formula & space group & system & theory & result \\
\hline
Sc3Au2Zn intermetallic & P4/mmm & - & vdW-DF-cx & density of electronic states g(E) within roughly 0.2 eV on either side of the Fermi level 0.771 states/eV per atom \\
BaHSBr & P63mc & on the lattice of BaHSI & r2SCAN+D3(BJ)-ATM & static dielectric constant κ 8.1 \\